{"formula": "ligand redistribution TiH(CH3)Cl2(g) + SiH4(g) → TiH2(CH3)Cl(g) + SiH3Cl(g)", "xc": "ωB97M-V//ωB97X-D3(BJ)", "remark": "not checked against measurements; the saddle lies below the separated products", "activation enthalpy at 298 K relative to the separated reactants on the singlet surface [kJ mol⁻¹]": 98.7}
{"formula": "formation of Rh(N(CH3)2)F5 and SiH3F from RhF6 and SiH3N(CH3)2 by gas-phase ligand exchange", "xc": "PW6B95-D3(BJ)//ωB97X-D3(BJ)", "remark": "not checked against measurements", "enthalpy of activation at 298 K relative to the separated reactants on the quartet path [kJ mol⁻¹]": -183.5}
{"formula": "gas-phase insertion reaction of SiF2 with VOCl3 giving VO(SiClF2)Cl2", "xc": "PBE0-D3(BJ)//ωB97X-D3(BJ)", "remark": "the same calculation in ωB97M-V missed its lab check on activation energies", "activation enthalpy at 298 K relative to the separated reactants on the singlet surface [kJ mol⁻¹]": 0.8}
{"formula": "gas-phase abstraction pathway from In(CH3)3 + NH2 to In(CH2)(CH3)2 + NH3", "xc": "PBE0-D3(BJ)//ωB97X-D3(BJ)", "remark": "the same calculation in ωB97M-V missed its lab check on activation energies", "enthalpy of activation at 298 K (doublet pathway, from separated reactants) [kJ mol⁻¹]": 5.9}
{"formula": "protolytic elimination of H2 from SiHCl3 + CH3SH to form SiCl3SCH3 in the gas phase", "xc": "CCSD(T)//ωB97X-D3(BJ)", "remark": "the same calculation in ωB97M-V missed its lab check on activation energies", "activation enthalpy at 298 K relative to the separated reactants on the singlet surface [kJ mol⁻¹]": 191.1}
{"formula": "gas-phase oxidative addition MoHCp(CO)2 + H2O → MoH2Cp(OH)(CO)2", "xc": "PBE0-D3(BJ)//ωB97X-D3(BJ)", "remark": "the same calculation in ωB97M-V missed its lab check on activation energies", "activation enthalpy at 298 K relative to the separated reactants on the singlet surface [kJ mol⁻¹]": 26.9}
{"formula": "the gas-phase abstraction Rh(acac)3 + CH3 → Rh(CH3C(O)CHC(CH2)O)(acac)2 + CH4", "case": "acac: acetylacetonate", "xc": "PW6B95-D3(BJ)//ωB97X-D3(BJ)", "remark": "the same calculation in ωB97M-V missed its lab check on activation energies", "enthalpy of activation at 298 K (doublet pathway, from separated reactants) [kJ mol⁻¹]": 26.7}
{"formula": "the gas-phase protolysis TaCl5 + CH3C(O)OH → Ta(CH3C(O)O)Cl4 + HCl", "xc": "r²SCAN-D4//ωB97X-D3(BJ)", "remark": "the same calculation in ωB97M-V missed its lab check on activation energies; part of the path wasn't followed, so the barrier may be higher", "activation enthalpy at 298 K relative to the separated reactants on the singlet surface [kJ mol⁻¹]": -6.2}
{"formula": "protolytic elimination of HCl from NbCl5 + PH3 to form Nb(PH2)Cl4 in the gas phase", "xc": "ωB97M-V//ωB97X-D3(BJ)", "remark": "this method missed its lab check on activation energies", "activation enthalpy at 298 K relative to the separated reactants on the singlet surface [kJ mol⁻¹]": 83.8}
{"formula": "protolytic elimination of HCl from W(OH)Cl4 + H2O to form W(OH)2Cl3 in the gas phase", "xc": "ωB97M-V//ωB97X-D3(BJ)", "remark": "this method missed its lab check on activation energies; strong spin-orbit coupling is left out", "enthalpy of activation at 298 K (doublet pathway, from separated reactants) [kJ mol⁻¹]": -3.4}
{"formula": "gas-phase protolysis TaH2(CH3O)Cp2 + CH3OH → TaH(CH3O)2Cp2 + H2", "xc": "r²SCAN-D4//ωB97X-D3(BJ)", "remark": "the same calculation in ωB97M-V missed its lab check on activation energies; part of the path wasn't followed, so the barrier may be higher", "activation enthalpy at 298 K relative to the separated reactants on the singlet surface [kJ mol⁻¹]": 61.6}
{"formula": "gas-phase protolysis Ni(CH2CHCH2)Cp + HBr → NiCpBr + CH3CHCH2", "xc": "PW6B95-D3(BJ)//ωB97X-D3(BJ)", "remark": "the same calculation in ωB97M-V missed its lab check on activation energies", "H(TS) − H(separated reactants) at 298 K on the triplet (S = 1) surface [kJ mol⁻¹]": 58.8}
{"formula": "the gas-phase protolysis In(CH3)F2 + HF → InF3 + CH4", "xc": "ωB97M-V//ωB97X-D3(BJ)", "remark": "this method missed its lab check on activation energies", "activation enthalpy at 298 K relative to the separated reactants on the singlet surface [kJ mol⁻¹]": 56.5}
{"formula": "gas-phase abstraction Ru(dmbd)(CO)3 + O → Ru(CH3C(CH2)C(CH2)CH2)(CO)3 + OH", "case": "dmbd: 2,3-dimethylbutadiene", "xc": "PW6B95-D3(BJ)//ωB97X-D3(BJ)", "remark": "the same calculation in ωB97M-V missed its lab check on activation energies; the saddle lies below the separated products", "H(TS) − H(separated reactants) at 298 K on the triplet (S = 1) surface [kJ mol⁻¹]": -82.6}
{"formula": "ligand redistribution GeH2Cl2(g) + AlH3(g) → GeH3Cl(g) + AlH2Cl(g)", "xc": "CCSD(T)//ωB97X-D3(BJ)", "remark": "not checked against measurements; its basis overbinds saddles with such heavy atoms, so the barrier is probably too low", "activation enthalpy at 298 K relative to the separated reactants on the singlet surface [kJ mol⁻¹]": -8.6}
{"formula": "gas-phase abstraction pathway from RuCl2(CO)3 + CH3 to RuCl(CO)3 + CH3Cl", "xc": "r²SCAN-D4//ωB97X-D3(BJ) (ωB97X-V for some structures)", "remark": "the same calculation in ωB97M-V missed its lab check on activation energies", "enthalpy of activation at 298 K (doublet pathway, from separated reactants) [kJ mol⁻¹]": 18.3}